First-principles data

* gallium vacancy near the interface of Al₂O₃ with the As-terminated (001) surface of In₀.₅Ga₀.₅As, 5.4 Å into the In0.5Ga0.5As from interface 1, the upper As-terminated (001) face of In0.5Ga0.5As against Al2O3, at a site bonded to 4 As, Fermi level at the VBM of In0.5Ga0.5As, against α-Ga: HISS (remark: one site in one model; the defect moves or rebonds away from this site; a hybrid's energy for a metal is a doubtful reference; not checked against measurements) formation energy (charge +3) 2.44 eV, formation energy (charge +2) 2.74 eV, formation energy (charge +1) 2.55 eV
* N vacancy near the interface of SiO2 on Si3N4 (model 2), 6.3 Å into a-Si₃N₄ from interface 2, 3 Si neighbors, EF = E_VBM(a-Si₃N₄), N₂ molecule reference: hybrid DFT (HSE06) (remark: one site in one model; its rebonding leaves an atom further out short of a bond; not checked against measurements) formation energy (charge +3) -0.28 eV
* Al(iPr-amd)I adsorbed on Al/Cu-terminated θ-CuAl2(101), iPr-amd: N,N'-diisopropylacetamidinate: rev-vdW-DF2 (remark: this method missed its lab check) formation energy (against Al(s), CH4(g), NH3(g), HI(g) and H2(g)) 3.21 eV
* Zr_Al near the a-ZrO₂/a-Al₂O₃ interface, 1.0 Å into the amorphous Al2O3 from interface 1, at a site bonded to 5 O, Fermi level at the VBM of amorphous ZrO2, against hcp Zr and fcc Al: HISS (remark: one site in one model; a hybrid's energy for a metal is a doubtful reference; not checked against measurements) formation energy (charge +1) -4.97 eV, formation energy (charge 0) 0.48 eV
* SiF₂N(CH₃)₂ adsorbed on Ti₅Si₃(0001) exposing both Si and Ti atoms: RPBE//rev-vdW-DF2 (remark: the same calculation in rev-vdW-DF2 missed its lab check; the program warned about an electronic state) formation energy (against CH4(g), NH3(g), SiH4(g), HF(g) and H2(g)) -1.57 eV
* CH3CNHCH2 adsorbed on Co/Si-terminated CoSi2(110): RPBE//rev-vdW-DF2 (remark: the same calculation in rev-vdW-DF2 missed its lab check) formation energy (against CH4(g), NH3(g) and H2(g)) 3.89 eV
* interstitial-type O defect near the interface of an orthorhombic Hf₀.₅Zr₀.₅O₂(100) layer on non-crystalline SiO₂, 5.6 Å into the orthorhombic Hf0.5Zr0.5O2 from interface 2, bonded to 2 Hf + 1 O at charge 0, bonded to 2 Hf + 1 Zr at charge -2, Fermi level at the VBM of orthorhombic Hf0.5Zr0.5O2, against O2 molecules: HISS (remark: one site in one model; not checked against measurements) formation energy (charge 0) 1.60 eV, formation energy (charge -1) 5.16 eV, formation energy (charge -2) 7.42 eV
* a Si vacancy near the interface of Si2N2O on Si(001), 7.8 Å into the Si from interface 1, at a site bonded to 4 Si, Fermi level at the VBM of Si, against Si: HISS (remark: one site in one model; a nearby site is lower; a lower state of another sort isn't counted; not checked against measurements) formation energy (charge +2) 4.14 eV, formation energy (charge +1) 4.15 eV, formation energy (charge 0) 4.52 eV, formation energy (charge -1) 5.44 eV, formation energy (charge -2) 6.79 eV
* As on Si's site near the interface of SiO2 on Si0.75Ge0.25(001) strained to Si, 1.2 Å into the amorphous SiO2 from interface 1, at a site bonded to 4 O, Fermi level at the VBM of Si0.75Ge0.25, against grey As and Si: HISS (remark: one site in one model; includes a wider rearrangement of the stack; the defect moves or rebonds away from this site; not checked against measurements) formation energy (charge -1) 6.38 eV
* cyclo[C(CH2CH)CHCHCHCH] adsorbed on Ir(100): optB88-vdW//rev-vdW-DF2 (remark: the same calculation in rev-vdW-DF2 missed its lab check) formation energy (against CH4(g) and H2(g)) 4.37 eV
* SiHI₂ adsorbate on the NiSi(111) slab with mixed Ni–Si termination and a pre-existing Ni adlayer of 7.8 atoms/nm², in-plane cell area 1.16 nm²: r2SCAN+rVV10//rev-vdW-DF2 (remark: the same calculation in rev-vdW-DF2 missed its lab check on clean surfaces; an adsorbate has partly split; an adsorbed state may be short-lived) formation energy (against HI(g), SiH4(g) and H2(g)) -4.62 eV
* Al(C₂H₅) adsorbed on the Al-terminated NiAl(100) surface: rev-vdW-DF2 (remark: this method missed its lab check) formation energy (against Al(s), CH4(g) and H2(g)) 0.18 eV
* an As vacancy near the interface of HfO2 on In-terminated InAs(001), 1.9 Å into the InAs from interface 1, the upper cation-terminated (001) face of InAs against HfO2, at a site bonded to 4 In, Fermi level at the VBM of InAs, against grey As: HISS (remark: one site in one model; includes a wider rearrangement of the stack; not checked against measurements) formation energy (charge -2) 5.29 eV
* CH₃O on CO-precovered Mo(110) (7.1 CO/nm²), in-plane cell area 1.12 nm²: optB88-vdW//rev-vdW-DF2 (remark: the same calculation in rev-vdW-DF2 missed its lab check on clean surfaces) formation energy (against CH4(g), H2O(g) and H2(g)) -0.69 eV, change in adsorption energy from the clean surface (positive if weaker) -0.06 eV
* atomic O adsorbed on Ru(0001) precovered with 1.9 (MeCp) per nm², 1.59 nm² cell: r2SCAN+rVV10//rev-vdW-DF2 (remark: the same calculation in rev-vdW-DF2 missed its lab check on clean surfaces) formation energy (against H2O(g) and H2(g)) -0.67 eV
* an O vacancy near the interface of Hf0.5Zr0.5O2/SiO2 on Si(001), 2.1 Å into the amorphous SiO2 from interface 2, the first interface of SiO2 with Hf0.5Zr0.5O2, at a site bonded to 2 Si, Fermi level at the VBM of Si, against O2 molecules: hybrid DFT (HSE06) (remark: one site in one model; includes a wider rearrangement of the stack; not converged with the cell's size; not checked against measurements) formation energy (charge +1) 5.62 eV